Simulation summary

Crystal	System	Theory	Remark	Result
adsorbed H₂ + adsorbed O → adsorbed OH + adsorbed H over Ru(10-11)	-	RPBE//rev-vdW-DF2	not checked against measurements	surface reaction energy ΔE, each adsorbate in its own cell -0.14 eV
decomposition of surface-bound Si₂H₆ to surface-bound SiH₃SiH₂ and H on Mo(110) with 10.7 coadsorbed F atoms per nm²	slab area 1.12 × 10⁻¹⁴ cm² per cell	optB88-vdW//rev-vdW-DF2	not checked against measurements; the layer rearranges into a higher form than its reference, and a lower one may exist; an adsorbed state may be short-lived; it may split as it lands; the layer has a lower arrangement that the search missed	surface reaction energy ΔE, each adsorbate in its own cell -1.74 eV
reaction C2H6* → 2 CH3* on Si-terminated C49-TiSi2(021) (axes a < c < b)	-	rev-vdW-DF2	not checked against measurements	surface reaction energy ΔE, each adsorbate in its own cell -1.00 eV
methylated amorphous SiO2 (a model of SiOCH), with 2.8 Si-CH3 and 1.4 OH per nm²	reaction EtOH → OEt* + H* (by O-H scission, opening one of the surface's Si-O bonds; EtOH = ethanol), 1.45 nm² cell	HSE06-D3(BJ)//r²SCAN+rVV10	not checked against measurements; one patch of a glass that a learned potential made; the slab may have a lower form	ΔE, separated reactants → adsorbed products -0.83 eV